## α-cristobalite SiO2(101) with 2.4 OSiMe3 and 2.4 OH per nm², C atom (in a molecule with no bond to the surface; bonded to 3 H and C) of intact adsorbed acetic acid, coverage 0.61 per nm²
r²SCAN+rVV10 results
remark: one of several forms of this termination; at best metastable, as a reacted form is lower
carbon–hydrogen bond length: 1.09 Å
r(C-C): 1.50 Å
height h above the top non-H atom of the adsorbate-free slab: 0.5 Å